Simulation summary

According to r2SCAN meta-GGA, hexagonal perovskite Ba$_3$TmRu$_2$O$_9$ (remark: 4f moments left out) has a net moment of 0.0 μB/atom.
At the r2SCAN meta-GGA level, Ba$_4$RhO$_6$ (space group I4/mmm) (remark: the magnetic order is undecided) shows a net moment of 0.1 μB/atom.
At the r2SCAN meta-GGA level, Ba$_3$CdNb$_2$O$_9$ (barium cadmium niobate) (space group P$\bar{3}$c1) shows a net moment of 0.0 μB/atom.
According to r²SCAN+rVV10, Sn$_2$BiTe (space group R$\bar{3}$m) has a net moment of 0.0 μB/atom.
According to r²SCAN+rVV10, GeO2 (space group Pa-3) has a net moment of 0.0 μB/atom.
According to r2SCAN meta-GGA, TaFePd6 (space group P4/mmm) has a net moment of 0.0 μB/atom.
According to r2SCAN meta-GGA, RbO3 (space group P21/c) has a net moment of 0.0 μB/atom.
According to r2SCAN meta-GGA, La$_4$IrO$_7$ (space group C2/m) (remark: the magnetic order is undecided) has a net moment of 0.0 μB/atom.
At the r2SCAN meta-GGA level, Li$_2$S$_2$ (dilithium disulfide) (space group P4$_2$/mnm) shows a net moment of 0.0 μB/atom.
According to revTPSS, ZrCu$_4$Si$_2$ (space group P4$_2$/mnm) has a net moment of 0.0 μB/atom.
According to r2SCAN meta-GGA, TaMn$_2$B$_4$ (space group Immm) has a net moment of 0.7 μB/atom.
According to HSE06 hybrid DFT, AgSe$_6$Br$_2$ (space group P$\bar{1}$) (remark: the magnetic order is undecided) has a net moment of 0.0 μB/atom.